First-principles data

Task: estimate the PBE0-D3(BJ)//ωB97X-D3(BJ) result for the gas-phase abstraction AlH(CH3)2 + F → Al(CH3)2 + HF.
Answer: ΔH of reaction at 298 K -212.6 kJ/mol